First-principles data

Tl₂MnBrCl₅ in I4mm; evGW@r²SCAN; calculated band gap: 3.21 eV
α-Mg₂C₃, (001)-oriented surface, film 9.3 angstroms in thickness; HISS; calculated band gap: 1.95 eV
In-Al compound InAl₅ in P4/mmm, (110)-oriented surface, film 8.3 angstroms in thickness; r²SCAN; calculated band gap: 0.00 eV
Zr3In2Al in P4/mmm, (110) surface, 8.7 Å film; GGA-PBEsol; calculated band gap: 0.00 eV
PbFAt in P4/nmm, 2D slab, 2-layer-thick film; rev-vdW-DF2; calculated band gap: 1.62 eV
Li, (0001) film, about 15 Å thick; HSE; calculated band gap: 0.00 eV
In₃AlSbAs₃ in Amm2; GGA-PBEsol; calculated band gap: 0.00 eV
tantalum nickel germanide (TaNiGe) in Pnma, (010)-oriented surface, film 5.6 angstroms in thickness; HSE; calculated band gap: 0.00 eV